* 3C-SiC, calcium dopant on a silicon site, charge -1, 1 unpaired electron, no free-carrier scattering, 1e20 defects/cm³, 300 K, relaxation-time approximation: PBEsol (partly with r2SCAN force constants) + T-matrix and Boltzmann transport (remark: the same calculation in r2SCAN missed its lab check on dopants that give free carriers; the defect's scattering is probably a little low; leaves out scattering by the defect's spin or reorientation; may not be converged in the phonon mesh; from a small supercell, whose images affect the defect strongly; sensitive to a small gap between the defect's levels) phonon frequency at 50% cumulative lattice thermal conductivity 4.0 THz, phonon mean free path (MFP) at which cumulative κ reaches 50% of the total 170 nm